At the HSE06 ΔSCF on r2SCAN+rVV10 geometries level, a surface Si atom (bonded to 3 Si, and to O of the adsorbate; 0.4 Å below the adsorbate-free surface's top heavy atom) beside intact adsorbed hexafluoroacetylacetone (enol) on adsorbate-free Si(100) with buckled Si-Si dimers in a p(2×2) arrangement (θ = 0.85 nm⁻²) (remark: its lab check passed, but had no case like this) shows a Si 2p3/2 core-level binding energy (CLBE, from the surface's pre-adsorption vacuum level, aligned to one measured peak) of 105.15 eV and a Si 2p3/2 binding energy shift relative to the substrate peak of 0.85 eV.
According to r2SCAN ΔSCF on r2SCAN+rVV10 geometries, a surface Si atom (bonded to 2 O and C, and to C of the adsorbate; 1.8 Å below the adsorbate-free surface's top heavy atom) beside reacted GaMe3 (split into C2H6Ga (on O) and CH3 (on Si)) on a-SiO₂ (4.1 Si-CH₃/nm²) (θ = 0.69 nm⁻²) (remark: its lab check passed, but had no case like this; one small patch, and a learned potential made the glass; other products may be lower) has a Si 2p3/2 core-level binding energy (CLBE, from the surface's pre-adsorption vacuum level, aligned to one measured peak) of 106.82 eV, a Si 2p3/2 binding energy shift relative to the substrate peak of -1.27 eV, a Si 2p3/2 initial-state shift vs. the substrate line of -1.01 eV and a Si 2p3/2 final-state shift vs. the substrate line of -0.26 eV.
At the PBEsol ΔSCF on r2SCAN+rVV10 geometries level, a surface Si atom (bonded to 4 Ni and Si, and to C of the adsorbate; 0.2 Å above the adsorbate-free surface's top heavy atom; one of 2 alike) beside intact adsorbed C2H2 on clean (010)-oriented NiSi surface (Pnma convention, b shorter than a and c) (θ = 0.89 nm⁻²) (remark: its lab check passed, but had no case like this; the thin slab distorts; the surface is metastable, as it has a lower form) shows a Si 2p3/2 core-level binding energy relative to E_F (calibrated against one experimental peak) of 99.41 eV and a Si 2p3/2 binding energy shift relative to the substrate peak of -0.36 eV.
At the r2SCAN ΔSCF on r2SCAN+rVV10 geometries level, a surface Si atom (bonded to 3 Co, and to C of the adsorbate; 0.2 Å above the adsorbate-free surface's top heavy atom) beside intact adsorbed CF on bare CoSi2(111), ending in a Si-Co-Si trilayer (coverage 0.91 per nm²) (remark: its lab check passed, but had no case like this; at best metastable, as a reacted form is lower; a bond of the surface opens) shows a Si 2p3/2 core-level binding energy relative to E_F (calibrated against one experimental peak) of 99.09 eV, a Si 2p3/2 binding energy shift relative to the substrate peak of -0.30 eV, a Si 2p3/2 initial-state shift vs. the substrate line of -0.07 eV and a Si 2p3/2 final-state shift vs. the substrate line of -0.23 eV.
According to HSE06 ΔSCF on r2SCAN+rVV10 geometries, a Si atom (in Cl2Si; bonded to 2 Cl, and to N and Si of the surface) of reacted SiCl2 (turned into Cl2H2NSi (with NH2 from the slab, on Si)) on (0001)-oriented β-Si₃N₄ with surface concentrations of 6.0 × 10¹⁴ NH₂/cm² and 6.0 × 10¹⁴ NH/cm² (θ = 0.67 nm⁻²) (remark: its lab check passed, but had no case like this; other products may be lower) has a Si 2p3/2 core-level binding energy (CLBE, from the surface's pre-adsorption vacuum level, aligned to one measured peak) of 105.94 eV and a Si 2p3/2 binding energy shift relative to the substrate peak of 1.26 eV.